First-principles data

Compound; Method; Average electron effective mass [m_e]
γ-Zn₃P₂O₈; GLLB-SC; 0.47